Simulation summary

We ran PBE0-D3(BJ) on r²SCAN+rVV10 geometries on the reaction Si-N + HF → Si-F + H-N of one molecule with one Si-N bond in amorphous Si2N2O (at one 1.73 Å bond picked for a low transition state, with the attacked Si bonded to 3 O and 1 N, and the leaving N to 3 Si at angles of 116° and 123° to the bond) (remark: a learned potential made the glass; the highest of 2 saddles; the attacked bond doesn't fully break) and found that its theoretical zone-center band gap of the transition-state supercell is 5.38 eV.
When the reaction Zr-O + NH3 → Zr-NH2 + H-O of one molecule with one Zr-O bond in amorphous ZrO2 (at one 2.02 Å bond picked for a low transition state, with the attacked Zr bonded to 6 O, and the leaving O to 3 Zr at angles of 130° and 132° to the bond) is calculated with PBE0-D3(BJ) on r²SCAN+rVV10 geometries (remark: a learned potential made the glass; the attacked bond doesn't fully break), the theoretical zone-center band gap of the transition-state supercell is 5.89 eV and the theoretical zone-centre energy gap of the cell at the product geometry is 5.92 eV.
We ran PBE0-D3(BJ) on r²SCAN+rVV10 geometries on the reaction Si-N + HF → Si-F + H-N of one molecule with one Si-N bond in hydrogenated amorphous silicon carbonitride (SiCN:H) with 21% H (modelled as Si46N32C26H28) (at one 1.79 Å bond picked for a low product, with the attacked Si bonded to 1 H and 3 N, and the leaving N to 3 Si at angles of 89° and 120° to the bond) (remark: the glass is a bond-switching model; this glass's gap and easiest reactions may be those of defects; the highest of 2 saddles) and found that its theoretical zone-center band gap of the transition-state supercell is 3.08 eV.
When the reaction Si-O + H2O → Si-OH + H-O of one molecule with one Si-O bond in Si₄O₅N₂ in non-crystalline form (single site chosen for a low-energy transition state: bond length 1.65 Å, Si under attack with 2 O and 2 N neighbors, departing O with 2 Si neighbors and a bond angle of 91°) is calculated with PBE0-D3(BJ) on r²SCAN+rVV10 geometries (remark: a learned potential made the glass), the theoretical zone-center band gap of the bare supercell before adding the molecule is 6.07 eV, the theoretical E_g (supercell, Γ, pre-reaction complex) is 5.99 eV and the theoretical zone-centre energy gap of the cell at the product geometry is 6.17 eV.
When the reaction Si-O + H2O → Si-OH + H-O of one molecule with one Si-O bond in amorphous CaMgSi2O6 (at one 1.61 Å bond picked for a low transition state, with the attacked Si bonded to 4 O, and the leaving O to 1 Si and 3 Ca at angles of 94°, 105° and 136° to the bond) is calculated with PBE0-D3(BJ) on r²SCAN+rVV10 geometries (remark: a learned potential made the glass; the attacked bond doesn't fully break), the theoretical zone-centre energy gap of the cell at the product geometry is 6.67 eV.
When the reaction Nb-O + H2O → Nb-OH + H-O of one molecule with one Nb-O bond in Nb₂O₅ in non-crystalline form (at one 1.86 Å bond selected for low transition-state and product energies, attacked Nb coordinated by 5 O, leaving O by 2 Nb, Nb–O–Nb angle 110°) is calculated with PBE0-D3(BJ) on r²SCAN+rVV10 geometries (remark: a learned potential made the glass; the attacked bond doesn't fully break), the theoretical zone-center band gap of the transition-state supercell is 4.85 eV and the theoretical zone-centre energy gap of the cell at the product geometry is 4.84 eV.
We ran PBE0-D3(BJ) on r²SCAN+rVV10 geometries on the reaction Si-CH3 + NH3 → Si-NH2 + CH4 of one molecule with one Si-CH3 bond in hydrogenated amorphous silicon carbonitride (SiCN:H) with 39% H (modelled as Si36N22C28H54) (at one 1.87 Å bond picked as typical, with the attacked Si bonded to 2 N and 2 C, and the leaving C to 3 H and 1 Si at angles of 107°, 111° and 115° to the bond) (remark: the glass is a bond-switching model) and found that its theoretical zone-center band gap of the bare supercell before adding the molecule is 5.41 eV, its theoretical E_g (supercell, Γ, pre-reaction complex) is 5.41 eV, its theoretical zone-center band gap of the transition-state supercell is 4.40 eV and its theoretical zone-centre energy gap of the cell at the product geometry is 5.39 eV.
We ran PBE0-D3(BJ) on r²SCAN+rVV10 geometries on the reaction Ga-O + H2O → Ga-OH + H-O of one molecule with one Ga-O bond in Ga₂O₃ in non-crystalline form (attack on the Ga of an GaO5 unit at one 1.89 Å bond chosen for a low saddle point, leaving O shared by 3 Ga at 103° and 118° to that bond) (remark: a learned potential made the glass) and found that its theoretical zone-center band gap of the bare supercell before adding the molecule is 4.58 eV, its theoretical E_g (supercell, Γ, pre-reaction complex) is 4.59 eV, its theoretical zone-center band gap of the transition-state supercell is 4.62 eV and its theoretical zone-centre energy gap of the cell at the product geometry is 4.63 eV.
When the reaction P=O + HF → P(F)-OH of one molecule with one P=O bond in phosphorus-doped oxide (PSG) with 1 P per 8 Si (Si₃₂P₄O₇₄ cell) (one reacting P=O bond (1.45 Å, chosen for a low TS), attacked P center bonded to 4 O in all, the bond's O to 1 P) is calculated with r²SCAN+rVV10 (remark: the glass is a bond-switching model; the highest of 2 saddles), the theoretical zone-center band gap of the transition-state supercell is 5.94 eV.
When the reaction Si-N + HF → Si-F + H-N of one molecule with one Si-N bond in amorphous SiOCN (hydrogen content 11 at.%, cell composition Si₄₀O₄₀N₁₈C₁₀H₁₄) (attack at Si bearing 2 O and 2 N, one 1.72 Å bond chosen as representative, leaving N attached to 3 Si with its other bonds 118° and 118° from it) is calculated with PBE0-D3(BJ) on r²SCAN+rVV10 geometries (remark: the glass is a bond-switching model; the attacked bond doesn't fully break), the theoretical zone-centre energy gap of the cell at the product geometry is 6.08 eV.
When the reaction Si-O + NH3 → Si-NH2 + H-O of one molecule with one Si-O bond in amorphous Si₃₆F₈O₆₈ representing fluorosilicate glass (SiOF) with 7 at.% F (at one Si–O bond (1.61 Å) chosen for its low-lying transition state, where the attacked Si has 1 F and 3 O neighbors and the leaving O has 2 Si neighbors and a bond angle of 135°) is calculated with PBE0-D3(BJ) on r²SCAN+rVV10 geometries (remark: the glass is a bond-switching model), the theoretical zone-center band gap of the bare supercell before adding the molecule is 8.41 eV, the theoretical E_g (supercell, Γ, pre-reaction complex) is 7.94 eV, the theoretical zone-center band gap of the transition-state supercell is 7.41 eV and the theoretical zone-centre energy gap of the cell at the product geometry is 6.91 eV.
We ran r²SCAN+rVV10 on the reaction Si-N + CH3OH → Si-OCH3 + H-N of one molecule with one Si-N bond in SiN:H (amorphous, H content 20 at.%, model Si₄₄N₆₂H₂₆) (for a single typical 1.76 Å bond, target Si 4-fold coordinated by N, leaving N attached to 1 H and 2 Si at 103° and 121° to the bond) (remark: the glass is a bond-switching model; the attacked bond doesn't fully break) and found that its theoretical zone-center band gap of the transition-state supercell is 4.22 eV and its theoretical zone-centre energy gap of the cell at the product geometry is 4.13 eV.